At the HSE06 ΔSCF on r²SCAN geometries level, an In atom (with a share of the trapped electrons; neighbours O at 2.13, 2.20, 2.29 and 2.33 Å; nearest metal Zn at 2.66 Å; 1.62 Å from the defect) at an O vacancy (charge 0; the missing O was bonded to 1 In, 2 Ga and 1 Zn; nearest metals In at 1.6 Å, Zn at 2.0 Å, Ga at 2.3 Å, Ga at 2.5 Å and Ga at 2.8 Å) in amorphous form of InGaZnO4 (remark: not checked against measurements; a learned potential made the glass) shows an In 3d core-level shift (CLS) from the mean In binding energy in the pristine film of -0.71 eV.